Calculated properties

compound & symmetry & system & method & result & experimental value \\
\hline
C24 Ga4 Li11 & No. 164 & - & r²SCAN & computed VBM–CBM gap 0.00 eV & - \\
B3 Ni4 Pt1 & No. 140 & - & r²SCAN & computed VBM–CBM gap 0.00 eV & - \\
ReCl3 (trirhenium nonachloride) & No. 11 & - & r²SCAN+rVV10 & bulk modulus B 14 GPa & - \\
Eu1 Ge16 Te31 & No. 1 & - & HSEsol & formation energy -0.08 eV atom⁻¹ & - \\
LiNbO3-type magnesium titanium trioxide & - & - & r²SCAN & computed VBM–CBM gap 3.89 eV & MgTiO3 (geikielite, R-3): band gap = 3.7 eV \\
Mn15 N16 Tc1(100) slab & No. 229 & - & r²SCAN & γ_surf 0.97 J m-2 & - \\
Li7BiTe2 & I4/mmm & - & r²SCAN+rVV10 & elastic shear modulus 22 GPa; Young's modulus (Y) 53 GPa & - \\
N4 Sn2 Zr1 & No. 91 & - & r²SCAN+rVV10 & ρ 6.85 g cm⁻³; cohesive energy of the solid 5.15 eV atom⁻¹ & - \\
Ba5In3HfTa3O18 & P1 & - & r²SCAN & formation energy -3.00 eV atom⁻¹ & - \\
As1 In1 Te2 Zr2 & No. 164 & - & r²SCAN+rVV10 & E_compound − E_competing phases 37 meV per atom; D(EF) 0.28 per eV per atom & - \\
Ir1 O4 Pd1 & No. 10 & - & r²SCAN & ρ 9.39 g cm⁻³; E_compound − E_competing phases -20 meV per atom; cohesive energy of the solid 4.48 eV atom⁻¹; D(EF) 0.12 per eV per atom & - \\
Na2Mo2O7 (disodium dimolybdate) & No. 12 & - & r²SCAN & stabilisation energy of the self-trapped hole relative to the delocalised hole 0.86 eV; hole polaron level depth (ε_pol − E_VBM) 2.41 eV; energy level above the VBM of a hole self-trapped on O 2.41 eV & - \\
K2 O3 Sn2 & No. 53 & - & r²SCAN+rVV10 & bulk modulus B 34 GPa & - \\
B13 Be2 Y1 & No. 12 & - & r²SCAN+rVV10 & formation energy -0.13 eV atom⁻¹ & - \\
CaYAlO4 (calcium yttrium aluminate) & No. 36 & - & HSE06 & magnetization M 0.00 Bohr magnetons per atom & - \\
ThHf5N8 & P4332 & (110) surface & r²SCAN & γ_surf 1.67 J m-2 & - \\
Mg2 Na3 O6 Ta1 & No. 12 & - & DD-r²SCANH with spin-orbit coupling & Eg^dir − Eg (DD-r2SCANH) 0.13 eV & - \\
silver subfluoride (Ag2F) & No. 164 & - & r²SCAN & formation energy -0.85 eV atom⁻¹ & formation enthalpy = -212 kJ/mol \\
Pm2SeO6 & P21/c & - & r²SCAN & formation energy -2.50 eV atom⁻¹ & - \\
Cs3 S4 Se1 & No. 12 & - & r²SCAN+rVV10 & cell volume per atom 36.3 Å³/atom & - \\
Be1 Hf1 Te1 & No. 164 & - & r²SCAN+rVV10 & bulk modulus B 53 GPa & - \\
Ag1 Sb2 Se6(11-22) slab & No. 162 & - & r²SCAN+rVV10 & E_vac − EF 4.50 eV & - \\
K2S & Fm-3m & - & an optimally tuned hybrid & computed VBM–CBM gap 4.88 eV & - \\
C4 Ta4 W1 & No. 129 & - & r²SCAN & elastic shear modulus 202 GPa; Young's modulus (Y) 503 GPa & - \\
ScFe6Sn6 & P6/mmm & (0001) surface, slab: large & r²SCAN & adsorption energy E_ads of F at the r2SCAN level -0.68 eV & - \\
In1 N1 O4(010) slab & No. 54 & - & r²SCAN+rVV10 & ionization potential (semilocal DFT) 8.92 eV; semilocal EA 6.79 eV & - \\
GdY7Si8O28 & P1 & - & PBE0 & cell volume per atom 12.9 Å³/atom & - \\
zinc-blende AlP & F-43m & - & r²SCAN & formation energy -0.74 eV atom⁻¹ & formation enthalpy = -166.5 kJ/mol (single crystal, 298 K) \\
N6 Zr5 & No. 12 & - & r²SCAN & ρ 6.23 g cm⁻³; cohesive energy of the solid 6.97 eV atom⁻¹; D(EF) 0.216 per eV per atom & - \\
Ba3 O6 Ru1 & No. 14 & - & r²SCAN+rVV10 & formation energy -2.32 eV atom⁻¹ & - \\
Bi1 F3 Ga2 O3 & No. 157 & - & r²SCAN+rVV10 & bulk modulus B 80 GPa & - \\
BaV2O6 (barium metavanadate) & No. 26 & v_V^0, V-rich regime & r²SCAN & E_form 10.69 eV & - \\